With PBEsol, we obtain for Sr substituting for Al in AlN (charge state -1) a distance from Sr to N (the 3 nearest N) of 2.26 Å, a stretching force constant between Sr and N (the 3 nearest N) of 9.6 eV/Å², a distance from Sr to N (the 4th nearest N) of 2.34 Å and a stretching force constant between Sr and N (the 4th nearest N) of 7.1 eV/Å².